DFT results

crystal	space group	system	method	mh* (harmonic average over directions) [m₀]
orthorhombic Cd3STe2	Imm2, No. 44	-	RPBE	0.215
orthorhombic InGaP2	Pmc21, No. 26	1 + 1 superlattice	DFT (PBE)	0.178
tetragonal Mg4SSe2Te	I-42m, No. 121	-	DFT (PBE)	0.621
rhombohedral Mg3Zn3S4Se2	R3, No. 146	1 + 1 superlattice	DFT (PBEsol)	0.396